{"compound": "La-substituted polar orthorhombic ZrO2 with La on 6.25% of cation sites and 1.56% of the O sites vacant to compensate it", "system": "biaxially strained (+1%) (111) film, one Zr30La2O63 special quasi-random supercell, monodomain state, direction 1 the long axis and direction 3 the polar axis, with P measured from fluorite", "method": "r²SCAN+rVV10", "remark": "not checked against measurements", "clamped-film piezoelectric coefficient d33,f along the film normal [pm/V]": -2.60}
{"compound": "polar orthorhombic (Pca21) ZrO2 with Ti on 6.25% of the cation sites", "system": "biaxially strained (-1%) (111) film, one Zr30Ti2O64 special quasi-random supercell, monodomain state, direction 1 the long axis and direction 3 the polar axis, with P measured from fluorite", "method": "GGA-PBEsol", "remark": "not checked against measurements", "clamped-film piezoelectric coefficient d33,f along the film normal [pm/V]": -2.22}
{"compound": "polar orthorhombic (Pca21) Hf0.5Zr0.5O2", "system": "(011) film at -2% biaxial strain, one quasi-random Hf16Zr16O64 cell, single domain, axis 1 the long one and 3 along the polarization as counted from fluorite", "method": "r²SCAN+rVV10", "remark": "not checked against measurements", "clamped-film piezoelectric coefficient d33,f along the film normal [pm/V]": -1.10}
{"compound": "polar orthorhombic (Pca21) HfO2 with Si on 6.25% of the cation sites", "system": "biaxially strained (-2%) (001) film, one Hf30Si2O64 special quasi-random supercell, monodomain state, direction 1 the long axis and direction 3 the polar axis, with P measured from fluorite", "method": "r²SCAN+rVV10", "remark": "not checked against measurements", "clamped-film piezoelectric coefficient d33,f along the film normal [pm/V]": -2.39}
{"compound": "wurtzite-type AlN with magnesium substituted on 8.33% and hafnium on 8.33% of the cation sites", "system": "(0001) film, +3% biaxial strain, one Al40Mg4Hf4N48 SQS, single-domain", "method": "r²SCAN", "remark": "the same calculation in r2SCAN+rVV10 missed its lab check", "clamped-film piezoelectric coefficient d33,f along the film normal [pm/V]": 12.34}
{"compound": "wurtzite-type GaN with zinc substituted on 8.33% and titanium on 8.33% of the cation sites", "system": "(0001) film, -2% biaxial strain, one Ga40Zn4Ti4N48 SQS, single-domain", "method": "r²SCAN+rVV10", "remark": "this method missed its lab check", "clamped-film piezoelectric coefficient d33,f along the film normal [pm/V]": 1.50}
{"compound": "wurtzite-type AlN with zinc substituted on 16.7% and titanium on 16.7% of the cation sites", "system": "(0001) film, -3% biaxial strain, one Al32Zn8Ti8N48 SQS, single-domain", "method": "LDA", "remark": "the same calculation in r2SCAN+rVV10 missed its lab check", "clamped-film piezoelectric coefficient d33,f along the film normal [pm/V]": 2.66}
{"compound": "polar orthorhombic (Pca21) HfO2 with Ti on 6.25% of the cation sites", "system": "biaxially strained (-3%) (111) film, one Hf30Ti2O64 special quasi-random supercell, monodomain state, direction 1 the long axis and direction 3 the polar axis, with P measured from fluorite", "method": "LDA", "remark": "not checked against measurements", "clamped-film piezoelectric coefficient d33,f along the film normal [pm/V]": -2.19}
{"compound": "wurtzite AlN with Mg on 16.7% of the cation sites and Ti on 16.7% of the cation sites", "system": "(0001) film at 0% biaxial strain, one quasi-random Al32Mg8Ti8N48 cell, single domain", "method": "r²SCAN", "remark": "the same calculation in r2SCAN+rVV10 missed its lab check", "clamped-film piezoelectric coefficient d33,f along the film normal [pm/V]": 6.98}
{"compound": "Y,Mo-codoped polar orthorhombic ZrO2 (Pca2₁) with 12.5% Y and 6.25% Mo on the cation sites", "system": "zero stress, single Zr26Y4Mo2O64 SQS, single domain, axis 1 ∥ long axis, axis 3 ∥ P (fluorite reference)", "method": "GGA-PBEsol", "remark": "not checked against measurements", "piezoelectric strain coefficient d33,f of a laterally clamped film, along c [pm/V]": -5.53}
{"compound": "Ca-substituted polar orthorhombic ZrO2 with Ca on 3.12% of cation sites and 1.56% of the O sites vacant to compensate it", "system": "biaxially strained (-1%) (111) film, one Zr31CaO63 special quasi-random supercell, monodomain state, direction 1 the long axis and direction 3 the polar axis, with P measured from fluorite", "method": "r²SCAN+rVV10", "remark": "not checked against measurements", "clamped-film piezoelectric coefficient d33,f along the film normal [pm/V]": -3.23}
{"compound": "wurtzite ZnO with Mg on 33.3% of the cation sites", "system": "(0001) film at -2% biaxial strain, one quasi-random Zn32Mg16O48 cell, single domain", "method": "r²SCAN", "remark": "the same calculation in r2SCAN+rVV10 missed its lab check", "clamped-film piezoelectric coefficient d33,f along the film normal [pm/V]": 4.58}
{"compound": "Sc-substituted polar orthorhombic HfO2 with Sc on 12.5% of cation sites and 3.12% of the O sites vacant to compensate it", "system": "biaxially strained (+2%) (111) film, one Hf28Sc4O62 special quasi-random supercell, monodomain state, direction 1 the long axis and direction 3 the polar axis, with P measured from fluorite", "method": "LDA", "remark": "not checked against measurements", "clamped-film piezoelectric coefficient d33,f along the film normal [pm/V]": 1.12}
{"compound": "wurtzite-type GaN with calcium substituted on 16.7% and titanium on 16.7% of the cation sites", "system": "(0001) film, 0% biaxial strain, one Ga32Ca8Ti8N48 SQS, single-domain", "method": "r²SCAN", "remark": "the same calculation in r2SCAN+rVV10 missed its lab check", "clamped-film piezoelectric coefficient d33,f along the film normal [pm/V]": 4.37}
{"compound": "Ga,Nb-codoped polar orthorhombic HfO2 (Pca2₁) with 12.5% Ga and 12.5% Nb on the cation sites", "system": "zero stress, single Hf24Ga4Nb4O64 SQS, single domain, axis 1 ∥ long axis, axis 3 ∥ P (fluorite reference)", "method": "LDA", "remark": "not checked against measurements; functionals disagree widely", "piezoelectric strain coefficient d33,f of a laterally clamped film, along c [pm/V]": -4.43}
{"compound": "wurtzite-type AlN with magnesium substituted on 16.7% and silicon on 16.7% of the cation sites", "system": "(0001) film, +1% biaxial strain, one Al32Mg8Si8N48 SQS, single-domain", "method": "GGA-PBEsol", "remark": "the same calculation in r2SCAN+rVV10 missed its lab check", "clamped-film piezoelectric coefficient d33,f along the film normal [pm/V]": 5.85}
{"compound": "w-GaN:Gd with Gd at 16.7% of cation sites", "system": "(0001) film, +3% biaxial strain, one Ga40Gd8N48 SQS, single-domain", "method": "r²SCAN", "remark": "the same calculation in r2SCAN+rVV10 missed its lab check", "clamped-film piezoelectric coefficient d33,f along the film normal [pm/V]": 6.55}
{"compound": "Y,Ta-codoped polar orthorhombic ZrO2 (Pca2₁) with 6.25% Y and 6.25% Ta on the cation sites", "system": "biaxially strained (+2%) (001) film, one Zr28Y2Ta2O64 special quasi-random supercell, monodomain state, direction 1 the long axis and direction 3 the polar axis, with P measured from fluorite", "method": "LDA", "remark": "not checked against measurements", "clamped-film piezoelectric coefficient d33,f along the film normal [pm/V]": -7.17}
{"compound": "Sr-substituted polar orthorhombic ZrO2 with Sr on 3.12% of cation sites and 1.56% of the O sites vacant to compensate it", "system": "biaxially strained (-1%) (111) film, one Zr31SrO63 special quasi-random supercell, monodomain state, direction 1 the long axis and direction 3 the polar axis, with P measured from fluorite", "method": "r²SCAN+rVV10", "remark": "not checked against measurements", "clamped-film piezoelectric coefficient d33,f along the film normal [pm/V]": -3.65}
{"compound": "polar orthorhombic (Pca21) HfO2 with Sn on 18.8% of the cation sites", "system": "stress-free, one quasi-random Hf26Sn6O64 cell, single domain, axis 1 the long one and 3 along the polarization as counted from fluorite", "method": "HSE", "remark": "not checked against measurements", "piezoelectric strain coefficient d33,f of a laterally clamped film, along c [pm/V]": -8.34}
{"compound": "w-GaN:In with In at 33.3% of cation sites", "system": "(0001) film, -1% biaxial strain, one Ga32In16N48 SQS, single-domain", "method": "r²SCAN", "remark": "the same calculation in r2SCAN+rVV10 missed its lab check", "clamped-film piezoelectric coefficient d33,f along the film normal [pm/V]": 2.28}
{"compound": "wurtzite-type AlN with zinc substituted on 8.33% and zirconium on 8.33% of the cation sites", "system": "(0001) film, 0% biaxial strain, one Al40Zn4Zr4N48 SQS, single-domain", "method": "r²SCAN", "remark": "the same calculation in r2SCAN+rVV10 missed its lab check", "clamped-film piezoelectric coefficient d33,f along the film normal [pm/V]": 5.27}
{"compound": "wurtzite GaN with Sc on 33.3% of the cation sites", "system": "(0001) film at +2% biaxial strain, one quasi-random Ga32Sc16N48 cell, single domain", "method": "LDA", "remark": "the same calculation in r2SCAN+rVV10 missed its lab check", "clamped-film piezoelectric coefficient d33,f along the film normal [pm/V]": 14.27}
{"compound": "w-AlN:In with In at 16.7% of cation sites", "system": "(0001) film, 0% biaxial strain, one Al40In8N48 SQS, single-domain", "method": "r²SCAN+rVV10", "remark": "this method missed its lab check", "clamped-film piezoelectric coefficient d33,f along the film normal [pm/V]": 3.80}
{"compound": "Y-substituted polar orthorhombic ZrO2 with Y on 6.25% of cation sites and 1.56% of the O sites vacant to compensate it", "system": "biaxially strained (+2%) (111) film, one Zr30Y2O63 special quasi-random supercell, monodomain state, direction 1 the long axis and direction 3 the polar axis, with P measured from fluorite", "method": "r²SCAN+rVV10", "remark": "not checked against measurements", "clamped-film piezoelectric coefficient d33,f along the film normal [pm/V]": 0.95}
{"compound": "polar orthorhombic (Pca21) HfO2 with Sr on 6.25% of the cation sites and compensating vacancies on 3.12% of the O sites", "system": "(001) film at +2% biaxial strain, one quasi-random Hf30Sr2O62 cell, single domain, axis 1 the long one and 3 along the polarization as counted from fluorite", "method": "GGA-PBEsol", "remark": "not checked against measurements", "clamped-film piezoelectric coefficient d33,f along the film normal [pm/V]": -6.11}
{"compound": "wurtzite-type AlN with magnesium substituted on 8.33% and silicon on 8.33% of the cation sites", "system": "(0001) film, -1% biaxial strain, one Al40Mg4Si4N48 SQS, single-domain", "method": "GGA-PBEsol", "remark": "the same calculation in r2SCAN+rVV10 missed its lab check", "clamped-film piezoelectric coefficient d33,f along the film normal [pm/V]": 3.81}
{"compound": "w-AlN:Gd with Gd at 16.7% of cation sites", "system": "(0001) film, -2% biaxial strain, one Al40Gd8N48 SQS, single-domain", "method": "r²SCAN+rVV10", "remark": "this method missed its lab check", "clamped-film piezoelectric coefficient d33,f along the film normal [pm/V]": 3.52}
{"compound": "Sc-substituted polar orthorhombic ZrO2 with Sc on 6.25% of cation sites and 1.56% of the O sites vacant to compensate it", "system": "biaxially strained (0%) (111) film, one Zr30Sc2O63 special quasi-random supercell, monodomain state, direction 1 the long axis and direction 3 the polar axis, with P measured from fluorite", "method": "GGA-PBEsol", "remark": "not checked against measurements", "clamped-film piezoelectric coefficient d33,f along the film normal [pm/V]": -1.35}
{"compound": "wurtzite-type AlN with zinc substituted on 8.33% and silicon on 8.33% of the cation sites", "system": "(0001) film, -3% biaxial strain, one Al40Zn4Si4N48 SQS, single-domain", "method": "GGA-PBEsol", "remark": "the same calculation in r2SCAN+rVV10 missed its lab check", "clamped-film piezoelectric coefficient d33,f along the film normal [pm/V]": 2.24}
{"compound": "w-Al0.67Sc0.33N:Y with Y at 16.7% of cation sites", "system": "(0001) film, 0% biaxial strain, one Al24Sc16Y8N48 SQS, single-domain", "method": "r²SCAN", "remark": "the same calculation in r2SCAN+rVV10 missed its lab check", "clamped-film piezoelectric coefficient d33,f along the film normal [pm/V]": 16.56}
{"compound": "Ba-substituted polar orthorhombic Hf0.5Zr0.5O2 with Ba on 3.12% of cation sites and 1.56% of the O sites vacant to compensate it", "system": "biaxially strained (-1%) (001) film, one Zr16Hf15BaO63 special quasi-random supercell, monodomain state, direction 1 the long axis and direction 3 the polar axis, with P measured from fluorite", "method": "LDA", "remark": "not checked against measurements", "clamped-film piezoelectric coefficient d33,f along the film normal [pm/V]": -3.85}